First-principles data

According to CCSD(T)//ωB97X-D3(BJ), the gas-phase dissociative electron attachment e⁻ + B(allyl)Me2 → B(allyl)Me + CH3⁻ (remark: not checked against measurements) has an Eth (thermochemical, 0 K) of 3.66 eV.
At the transition-state theory on r²SCAN+rVV10 level, bis(ethylcyclopentadienyl)ruthenium adsorbed on a full inhibitor layer of butylphosphonic acid (bound by BuPO3H2 + H* → PC4H10O3* + H2; 5.1 per nm²) on 2×1-reconstructed Si(100) with both atoms of each dimer terminated by one H apiece (10 Pa gas pressure, 1.18 nm² cell) (remark: not checked against measurements; with estimated vibrations) shows a base-10 logarithm of the equilibrium fractional coverage of the intact adsorbate at 250 °C, without reactions of -9.3.
According to harmonic transition-state theory on r²SCAN+rVV10//rev-vdW-DF2, the surface reaction NH2(a) → NH(a) + H(a) on the N termination of ε-TaN(10-11) (remark: the same calculation in rev-vdW-DF2 missed its lab check on barriers) has a log10 k_fwd (s⁻¹) at 200 °C of 3.9, a log10 k_fwd (s⁻¹) at 300 °C of 5.5, a log10 k_fwd (s⁻¹) at 400 °C of 6.7 and a 300 °C reverse rate constant per site at unit coverages, log10(k/s⁻¹) of -1.4.
According to ωB97M(2)//PBE0-D3(BJ), the gas-phase reaction Sn(CF3)Cl3 → SnCl3 + CF3 has a bond dissociation energy at 298 K (as an enthalpy) of 242.6 kJ/mol.
According to a collision-limit estimate on ωB97M(2)//PBE0-D3(BJ), the gas-phase reaction Y(OMe)3 → Y(OMe)2 + OMe (remark: not checked against measurements) has a maximum possible log10 k∞ at 200 °C, k∞ in s⁻¹ of -32.3, a maximum possible log10 k∞ at 300 °C, k∞ in s⁻¹ of -23.6 and a maximum possible log10 k∞ at 400 °C, k∞ in s⁻¹ of -17.5.
According to HSE06 on r²SCAN geometries, an O atom (bonded to 1 In, 1 Ga and 1 Zn; 3.80 Å from the defect) at an O vacancy holding one H (charge +1; as H on metal; the missing O was bonded to 2 In, 1 Ga and 1 Zn; nearest metals In at 2.0 Å, Zn at 2.2 Å, In at 2.8 Å, Ga at 3.3 Å and Ga at 3.5 Å) in InGaZnO4 quenched into the amorphous state at 270 K ps⁻¹ (remark: such values missed their lab check; a learned potential made the glass; includes a lasting rearrangement of the glass) has a C_Q(¹⁷O) of 3.56 MHz.
According to LAK on r²SCAN geometries, an In atom (bonded to 6 O; 3.74 Å from the defect) at an O vacancy holding two H (charge +2; as one H on metal and a hydroxyl; the missing O was bonded to 4 In; nearest metals In at 1.9 Å, In at 2.2 Å, In at 2.3 Å, In at 2.5 Å and In at 3.7 Å) in non-crystalline In2O3 (remark: such values missed their lab check, which had only other elements; a learned potential made the glass) has a ¹¹⁵In C_Q of -133 MHz.
At the optB88-vdW//rev-vdW-DF2 level, the reaction RhCp(CO)2* → Rh(CO)2* + (Cp)* on Rh(111) precovered with 5.1 O per nm² (periodic surface cell of 1.57 square nanometres) (remark: the same calculation in rev-vdW-DF2 missed its lab check on clean surfaces' barriers; a lower path may have been missed; DFT didn't follow the whole path) shows a transition-state energy relative to the adsorbed reactant of 1.41 eV and a transition-state energy referenced to the vapor-phase reactant of -1.36 eV.
At the DD-r²SCAN level, a vacancy of Hf in HfSiO4 in I41/amd (net spin 0 μB at charge -2 and 1 μB at charge -3) (remark: one charge is never the lowest (negative U)) shows a total mass-weighted distortion ΔQ (-2/-3) of 6.26 amu^½ Å and a largest atomic displacement between the -2 and -3 charge states of 0.87 Å.
At the ωB97M(2)//PBE0-D3(BJ) level, the gas-phase reaction SiMe3(OiPr) → SiMe2(OiPr) + Me shows a bond dissociation energy at 298 K (as an enthalpy) of 396.1 kJ/mol.
According to harmonic transition-state theory on optB88-vdW//rev-vdW-DF2, HCl* dissociation into Cl* and H* on F-precovered, Si-terminated tetragonal MoSi2(112) (9.7 F/nm²) (periodic surface cell of 1.24 square nanometres) (remark: the same calculation in rev-vdW-DF2 missed its lab check on clean surfaces' barriers; the surface itself rearranges; may include a further rebuilding of the surface; any barrier to entering the layer is left out) has a base-10 logarithm of the reaction probability per incident gas molecule at 300 °C, if not blocked by the layer of -4.4.
According to GGA-PBEsol, polar Pca2₁ HfO2 containing Co on 3.12% of cation sites together with compensating O-site vacancies on 1.56% of O sites (stress-free, one Hf31CoO63 SQS, monodomain, 1 = long axis, 3 = polarization direction with fluorite as the nonpolar reference) (remark: not checked against measurements) has a piezoelectric modulus d33 of -1.8 pm/V, a piezoelectric modulus d31 of -2.8 pm/V, a piezoelectric modulus d32 of -2.3 pm/V, a piezoelectric modulus d15 of -2.9 pm/V, a piezoelectric modulus d24 of 7.5 pm/V and a d33,f of a substrate-clamped film along the c axis of -3.39 pm/V.
According to transition-state theory on rev-vdW-DF2//r²SCAN+rVV10, MoO2Cl2 adsorbed on a full inhibitor layer of bis(dimethylamino)dimethylsilane (bound by SiMe2(NMe2)2 → SiC6H17N2* + ½ H2; 1.2 per nm²) on bare Pt(111) (1.67 nm² cell, gas at 10 Pa) (remark: not checked against measurements; with estimated vibrations) has a base-10 logarithm of the equilibrium fractional coverage of the intact adsorbate at 400 °C, without reactions of -4.2.
At the r²SCAN+rVV10 level, (cyclopentadienyl)tris(dimethylamido)hafnium adsorbed on a full inhibitor layer of acetic acid (bound by AcOH → C2H3O2* + ½ H2; 7.6 per nm²) on bare Ru(0001) (1.57 nm² cell) (remark: not checked against measurements) shows an energy of molecular adsorption, with negative values meaning bound of -0.59 eV.
According to r²SCAN, an O atom (bonded to 4 In; 3.70 Å from the defect) at interstitial H (charge -1; as a hydroxyl; nearest metals In at 2.7 Å, In at 2.8 Å, In at 2.8 Å, In at 2.8 Å and In at 2.9 Å) in amorphous In-Zn-O with In:Zn = 5:1 (remark: such values missed their lab check; a learned potential made the glass; metals trap two of the electrons, and in HSE06 such forms are almost never as stable as charge +1; includes a lasting rearrangement of the glass) has a C_Q(¹⁷O) of 1.65 MHz and an asymmetry ηQ of the quadrupole coupling tensor of 0.02.
According to r²SCAN on HSE06 geometries, Fe_Ga-V_N in gallium nitride (GaN) (charge +3, spin 5/2, about C3v symmetry, nucleus: N with 1 Fe at 1.90 Å and 3 Ga at 1.94 to 2.00 Å, 1.9 Å from the atom with the most spin, mean of 3 alike) has an e²Qq/h (¹⁴N) of -0.82 MHz and a net spin within the atom's Voronoi cell of 0.217 electrons.
At the GGA-PBEsol level, wurtzite AlN doped with 33.3% La on the cation sites ((0001)-oriented film at +3% biaxial strain, single Al32La16N48 special quasirandom structure) (remark: not checked against measurements) shows an a-axis lattice constant of 3.478 Å and a unit-cell dimension along the c axis of 5.246 Å.
According to PBE0-D3(BJ)//ωB97X-D3(BJ), the gas-phase dissociative electron attachment e⁻ + SiHFBrI → SiHFBr + I⁻ (remark: not checked against measurements) has an Eth (thermochemical, 0 K) of 0.21 eV.
At the LDA level, tetragonal (P42/nmc) HfO2 with Ce on 12.5% of the cation sites, with the dopants filling adjacent cation planes in turn, normal to the polar phase's c axis (stress-free, Hf28Ce4O64 cell) (remark: not checked against measurements; the tetragonal cell is distorted, and is tetragonal only on average) shows a tr(ε∞)/3 of 5.58.
At the HSE06 on r²SCAN+rVV10 geometries level, an unsupported (010) nanosheet comprising 6 cationic layers of orthorhombic Pca21-Hf0.5Zr0.5O2 (polarization along c, alternating Hf and Zr planes, 1 O replaced by NH per 27 Å² cell on each surface) (remark: not checked against measurements; sensitive to the arrangement of H) shows an abs. face-to-face vacuum-level offset of 0.03 eV and an ionization energy shift with respect to the bare film (referenced to the bulk band edge, average of both faces) of -0.86 eV.
At the PBEsol + Boltzmann transport with a constant mean free path level, C14 ReBe2 (geometry optimized at the r²SCAN level) (remark: the same calculation in r2SCAN missed its lab check) shows an ordinary Hall effect (OHE) coefficient in a weak a-axis magnetic field at 295 K (negative for electrons) of 0.368 ×10⁻¹⁰ m³/C, a low-field ordinary Hall coefficient RH at 295 K for B ∥ c of -2.82 ×10⁻¹⁰ m³/C and a direction-averaged ordinary low-field Hall coefficient RH at 295 K (negative for electrons) of -0.693 ×10⁻¹⁰ m³/C.
According to transition-state theory on r²SCAN+rVV10, the reaction O-H* + MoO2Cl2 → O-MoO2Cl* + HCl at a full inhibitor layer of aniline (bound by aniline + OH* → C6H6N* + H2O; 2.7 per nm²) on amorphous MoO3 with 4.1 OH per nm² (a model of molybdenum's native oxide) (1.46 nm² cell, gas at 10 Pa) (remark: not checked against measurements; from a constrained structure, not a true saddle; one patch of a glass that a learned potential made; with estimated vibrations) has a log10 of the net rate per site in s⁻¹ at 250 °C, ignoring competing reactions of -1.3, a log10 of the net rate per site in s⁻¹ at 400 °C, ignoring competing reactions of -1.2 and a log10 of the net rate per site in s⁻¹ at 550 °C, ignoring competing reactions of -1.1.
According to B3LYP-D4/C-PCM, the first transition state in the aqueous cleavage of the Si-N bond of Si(OH)3-NH2 (a cluster model of silicon nitride) by F⁻ with NH4⁺ (3 further explicit waters, etchant at 1 mol/L, its parts already together, associative path; at this point: Si-F forms and H transfer) has a distance between the central Si and the leaving N of 1.897 Å, a modulus of the imaginary frequency ωi of 187 cm⁻¹, a length of the forming Si–F bond of 2.296 Å and a ∠(incoming group···central atom–leaving group) of 170 °.
At the HSE06 (partly with r²SCAN force constants) + T-matrix and Boltzmann transport level, interstitial Fe in 4H-SiC in P63mc (4H polytype, charge -2, no free-carrier scattering, 1e20 defects/cm³, averaged over directions) (remark: the same calculation in r2SCAN missed its lab check on dopants that give free carriers; the defect's scattering is probably a little low; from a small supercell, whose images affect the defect strongly) shows a LTC at 300 K with the defect modelled as massless and altering only the interatomic force constants of 337 W/(m·K).